Simulation summary

We ran HSE06 on CaAs2S3O (Cm) and found that its computed Eg^dir is 2.006 eV. We ran r²SCAN+SOC on PdAu2Sn4 (R-3m) (+1% uniaxial strain along [0001]) and found that its density of states N(E) averaged over approximately EF ± 0.2 eV is 0.401 states/eV per atom, its strain energy is 0.470 meV/atom and its tension-positive uniaxial stress is 0.752 GPa. We ran LDA on Hf3ZrS2 (P-3m1) (remark: doubtful: it includes the strain energy of another functional's geometry) and found that its energy of mixing ΔE_mix (reference states: Zr2S and Hf2S, both in space group P-3m1) is 6.146 meV/atom. When InGa3Te3S (P3m1) (-2% biaxial strain in the (0001) plane) is calculated with PBEsol+D3(BJ), the computed Eg is 0.76 eV. We ran HSE06 on double perovskite LiLa2NbO6 (remark: without LO-TO splitting) and found that its highest phonon wavenumber at q = 0 (without LO–TO splitting) is 733 cm⁻¹. When Zr2TaRu6Zn3 (Cmmm) is calculated with PET-OMAD-S (machine-learned potential), the compression modulus is 200 GPa. We ran LDA on AgZn2AlSe4 (I-42m) and found that its directionally averaged hole effective mass (harmonic mean) is 0.270 m0. We ran SCAN on BaSr2Mg (Fm-3m) and found that its volume is 44.6 Å³/atom. We ran AM05 on L12 CrPt3 and found that its lowest zone-centre optic mode frequency (negative when imaginary) is 126.7 cm⁻¹. When InAsO4 (Cmmm) is calculated with MS2, the computed Eg is 0.48 eV. We ran rev-vdW-DF2 on Mn3Pt (P6_3/mmc) and found that its density of states N(E) averaged over approximately EF ± 0.2 eV is 0.583 states/eV per atom. We ran SevenNet-0 (machine-learned potential) on InGa3N4 (R3m) (remark: without LO-TO splitting) and found that its highest phonon wavenumber at q = 0 (without LO–TO splitting) is 653 cm⁻¹. We ran r2SCAN on In3B2P3As2 (Imm2) and found that its lowest zone-centre optic mode frequency (negative when imaginary) is 41.94 cm⁻¹. When TiIrSi2 (Pmc2_1) is calculated with MS2, the ΔHf is -0.40 eV atom⁻¹. We ran PBEsol on ScAsO4 (I4_1/a) and found that its ΔHf is -2.32 eV atom⁻¹. When Cd4ZnS4Se (R3m) is calculated with r2SCAN, the effective mass of electrons is 0.15 m0.